Compound; Space group; Method; net magnetization [Bohr magnetons per atom]
triclinic RbAsCl4; P-1; r2SCAN+rVV10; 0.00